Simulation summary

With HSE06 on r2SCAN geometries, we obtain for an O atom (bonded to 2 In and 2 Zn; 3.25 Å from the defect) at interstitial H (charge -1; as H on metal; nearest metals Ga at 1.6 Å, Ga at 2.0 Å, In at 2.6 Å, Zn at 3.5 Å and Zn at 3.5 Å) in a-InGaZnO4 obtained at a quenching rate of 270 K ps⁻¹ (remark: such values missed their lab check; a learned potential made the glass; usually not the lowest form at this charge; the sign means little, as η is near 1) a quadrupole coupling C_Q of ¹⁷O of -3.40 MHz.